Computed values

FePtPdNi (#119) by PBEsol => elastic stiffness constant C12 173.9 GPa, elastic stiffness constant C13 187.1 GPa, elastic stiffness constant C33 292.8 GPa, elastic stiffness constant C44 129.0 GPa, largest local magnetic moment (spin contribution) 3.087 Bohr magnetons, Poisson's ratio (Voigt–Reuss–Hill average) 0.311